| Crystal | Symmetry | Case | Functional | Theoretical band gap [eV] |
|---|---|---|---|---|
| Sc3GeS2 | P-3m1 | - | HSE12+SOC | 0.00 |
| Pt5Ni4 | C2/m | (001) surface, 7.6 Å film | vdW-DF | 0.00 |